DFT results

crystal, space group, functional, transverse acoustic velocity vT in polycrystalline form [km/s], elastic-constant Debye temperature TD [K]
Ir21AlCd2, No. 71, PET-MAD-S 1.6 (machine-learned potential), 2.590, 352.3